Calculated properties

SevenNet-0 (machine-learned potential) gives Be3CdHg3S7 [R3m, rhombohedral] (uniaxially strained by +1% along [0001]) a mean atomic volume of 21.3 Å^3/atom.